Q: What does LAK on r2SCAN geometries give for an O atom (bonded to 4 In; 3.53 Å from the defect) at interstitial H (charge +1; as a hydroxyl; nearest metals In at 2.6 Å, In at 2.7 Å, Zn at 2.9 Å, In at 2.9 Å and In at 3.1 Å) in amorphous multicomponent oxide with In, Ga and Zn cations in a mole ratio of 3:1:1 (remark: such values missed their lab check; a learned potential made the glass; the sign means little, as η is near 1)?
A: The quadrupole coupling C_Q of ¹⁷O is -2.32 MHz.

Task: estimate the optB88-vdW//rev-vdW-DF2 result for the decomposition CoCl* ⟶ Co* + Cl* over Al/Co-terminated CoAl(110) (remark: this method puts whole depositions too far uphill; the program warned about an electronic state).
Answer: reaction energy (each species adsorbed separately) 0.03 eV

Q: What does B2GP-PLYP-D3(BJ)//ωB97X-D3(BJ) give for the gas-phase EI fragmentation pathway Ta(O)H<sub>2</sub> + e⁻ → TaH<sub>2</sub> + O⁺ + 2e⁻ (remark: not checked against measurements; a ground state's spin is unsure)?
A: The thermochemical threshold energy at 0 K is 22.37 eV.

Q: What does transition-state theory on r2SCAN+rVV10 give for the reaction Ru(EtCp)2 → C14H17Ru* + H* (by C-H scission; Ru(EtCp)2 = bis(ethylcyclopentadienyl)ruthenium) on clean molybdenum (110) surface (1.12 nm² cell, gas at 10 Pa) (remark: this method missed its lab check on sticking probabilities; crowded by its periodic images)?
A: The log10 of the reverse rate constant in s⁻¹ (250 °C) is 1.1 and the log10 of the reaction probability per collision (250 °C) is 0.0.

Task: estimate the scalar-relativistic r2SCAN result for an isolated neutral Te–La atom pair (lowest electronic state found, head-on collision, by centre-of-mass energy) (remark: not checked against measurements).
Answer: distance of closest approach (at 300 eV) 1.022 Å, distance of closest approach (at 1000 eV) 0.746 Å and distance of closest approach (at 3000 eV) 0.537 Å

Task: estimate the a collision-limit estimate on ωB97M-V//PBE0-D3(BJ) result for the gas-phase reaction BiCl2(OiPr) → BiCl2 + OiPr (remark: not checked against measurements).
Answer: log10 of an upper bound on the high-pressure rate constant in s⁻¹ (200 °C) -8.8, log10 of an upper bound on the high-pressure rate constant in s⁻¹ (300 °C) -3.8 and log10 of an upper bound on the high-pressure rate constant in s⁻¹ (400 °C) -0.3

Q: What does ωB97M-V with measured sublimation enthalpies give for the reaction of Ru(PF<sub>3</sub>)<sub>5</sub> gas with 10 NH<sub>3</sub> gas to form solid ruthenium, 5 N<sub>2</sub>(g), 5 PH<sub>3</sub>(g) and 15 HF(g) (remark: this method missed its lab check)?
A: The reaction enthalpy at 298 K is 15.45 eV.

Task: estimate the r2SCAN ΔSCF result for a pair made of a substitutional aluminum impurity at the hafnium site and fluorine at an interstitial site (Al<sub>Hf</sub>–F<sub>i</sub>) in m-HfO<sub>2</sub> (charge -2, on the O site with 3 Hf at 2.04 to 2.14 Å, atom: F with 3 Hf at 2.14 to 2.49 Å, 7 O at 2.37 to 2.75 Å and 1 Al at 2.68 Å, part of the defect) (remark: such values missed their lab check, which had only other elements).
Answer: core-level F 1s binding-energy shift (relative to F on O's site at charge +1) -2.03 eV, initial-state part of the F 1s shift (relative to F on O's site at charge +1) -1.90 eV and final-state (screening) part of the F 1s shift (relative to F on O's site at charge +1) -0.13 eV

Q: What does scalar-relativistic MP2 give for an isolated neutral Na–Mo atom pair (lowest electronic state found, relative to the separate atoms) (remark: not checked against measurements; less sure, as one determinant describes the pair poorly)?
A: The interaction energy (1.8 Å apart) is 4.339 eV, the interaction energy (2 Å apart) is 2.054 eV, the interaction energy (2.2 Å apart) is 0.812 eV, the interaction energy (2.4 Å apart) is 0.121 eV and the interaction energy (2.6 Å apart) is -0.247 eV.

Q: What does ωB97M(2)//PBE0-D3(BJ) give for the gas-phase reaction Ta(SiH3)F4 → TaF4 + SiH3 (remark: not checked against measurements)?
A: The bond dissociation enthalpy at 298 K is 227.6 kJ/mol.

Q: What does rev-vdW-DF2 give for the band of the antisymmetric Si-O stretch of O bonded to two Si (one mode per cell) at the reacting site after the step O-SiHCl2* + H2O → O-SiHCl(OH)* + HCl (earlier: SiHCl3 binds at O-H and loses Cl as HCl) on amorphous SiO<sub>2</sub> with a surface OH density of 4.1 nm⁻² (1.5 nm² cell) (remark: one small patch, and a learned potential made the glass; the product may have lower forms)?
A: The mean length of the stretching bonds is 1.632 Å.

Q: What does r2SCAN on HSE06 geometries give for a pair made of a substitutional copper impurity at the zinc site and a zinc vacancy (Cu<sub>Zn</sub>–V<sub>Zn</sub>) in wurtzite ZnO [P6<sub>3</sub>mc] (charge -2, spin 1/2, about Cs symmetry, nucleus: O with 1 Cu at 1.82 Å and 2 Zn at 1.88 Å, 1.82 Å from the atom with the most spin)?
A: The quadrupole coupling eQVzz/h of ¹⁷O is 3.90 MHz and the net spin on the atom (in its Voronoi cell) is 0.156 electrons.

Q: What does r2SCAN give for wurtzite-type AlN with calcium substituted on 8.33% and silicon on 8.33% of the cation sites ((0001) film at +1% biaxial strain, one quasi-random Al40Ca4Si4N48 cell) (remark: the same calculation in r2SCAN+rVV10 missed its lab check)?
A: The electromechanical coupling kt² is 9.1 %.

Q: What does PBE0-D3(BJ)/SMD//B3LYP-D4 with 12 explicit outer waters give for the aqueous half-reaction [Fe(C2H3O2)(H2O)5]²⁺ + e⁻ ⇌ [Fe(C2H3O2)(H2O)5]⁺ (ligand, in any protonation state: acetate) (remark: the method's mean absolute error on like measurements is 0.19 V)?
A: The standard reduction potential vs SHE is 0.86 V.

Task: estimate the PBE0-D3(BJ)//ωB97X-D3(BJ) result for gaseous AsH2(OSiMe3) (name: (trimethylsiloxy)arsine) (remark: not checked against measurements).
Answer: vertical ionization energy 9.44 eV, adiabatic ionization energy 8.65 eV, adiabatic electron affinity 0.05 eV and anion vertical detachment energy 1.94 eV

Task: estimate the ωB97X-D3(BJ) result for the entrance-channel complex of the gas-phase MoOF<sub>4</sub> + N<sub>2</sub>H<sub>4</sub> → Mo(NH<sub>2</sub>NH)(OH)F<sub>4</sub> addition (singlet).
Answer: H-N distance (bond that the reaction breaks) 1.02 Å, H-N Mayer bond order (bond that the reaction breaks) 0.98, Mo-N distance (bond that the reaction forms) 2.24 Å, Mo-N Mayer bond order (bond that the reaction forms) 0.63, H-O distance (bond that the reaction forms) 2.47 Å and H-O Mayer bond order (bond that the reaction forms) 0.00